Calculations on Ti2V2SnC3 (P63/mmc) with r2SCAN yield a shear modulus of 105 GPa and an E-modulus of 262 GPa. Calculations on SiC (No. 166) with r2SCAN yield a shear modulus of 195 GPa and an E-modulus of 452 GPa. In the lab, SiC (phase not stated) shows a shear modulus of 169 GPa (296 K, listed among synthetic fibers) and a Young's modulus of 400 GPa (fibre). Calculations on Sr₂La₂CuO₂N₂ (No. 139) with r2SCAN yield a shear modulus of 61 GPa and an E-modulus of 154 GPa. Calculations on Zr₂Au₂C (No. 164) with r2SCAN yield a shear modulus of 52 GPa and an E-modulus of 138 GPa. Calculations on Ni₂Pd₄GaSi₅ (No. 26) with r2SCAN yield a shear modulus of 65 GPa and an E-modulus of 171 GPa. Calculations on AcNi₂B₂C (No. 139) with r2SCAN yield a shear modulus of 69 GPa and an E-modulus of 182 GPa. Calculations on HfTi₃Sn₈O₁₆ (No. 21) with r2SCAN yield a shear modulus of 18 GPa and an E-modulus of 51 GPa. With r2SCAN, we obtain for Co2Ta5O14 (P42/mnm) a shear modulus of 86 GPa and an E-modulus of 226 GPa. Calculations on NaBi₄S₇ (No. 164) with r2SCAN+rVV10 yield a shear modulus of 18 GPa and an E-modulus of 46 GPa. With r2SCAN, we obtain for Pd₁₅Se₂ (No. 65) a shear modulus of 44 GPa and an E-modulus of 120 GPa. Calculations on RaHfN₂ (No. 129) with r2SCAN+rVV10 yield a shear modulus of 42 GPa and an E-modulus of 112 GPa. With r2SCAN, we obtain for Ca₃WO₆ (No. 14) a shear modulus of 70 GPa and an E-modulus of 177 GPa. With r2SCAN, we obtain for Sc15VRu8OsPt7 (R3m) a shear modulus of 71 GPa and an E-modulus of 186 GPa. Calculations on PdSnTe (No. 61) with r2SCAN yield a shear modulus of 37 GPa and an E-modulus of 98 GPa. Calculations on CsLaCo₂Ni₂Ge₄ (No. 115) with r2SCAN yield a shear modulus of 30 GPa and an E-modulus of 76 GPa. Calculations on HfTa₂Nb₂W₁₂Os₂ (No. 12) with r2SCAN yield a shear modulus of 137 GPa and an E-modulus of 354 GPa.